Calculated properties

With rev-vdW-DF2, we obtain for Al(CH3)2Cl(ads) → Al(CH3)Cl(ads) + CH3(ads) on the Al-terminated (110) surface of Al3Ta at a N(CH3)2 precoverage of 3.6 nm⁻² (surface cell area 1.4 nm²) (remark: the layer rearranges into a higher form than its reference, and a lower one may exist) a dTS(Al-C), breaking bond of 2.54 Å, a magnitude of the imaginary vibrational wavenumber at the saddle point, slab kept rigid of 82 1/cm, a q_Bader(ads) at the TS of -1.00 e and a ZPE(TS) − ZPE(reactant state) of -0.04 eV.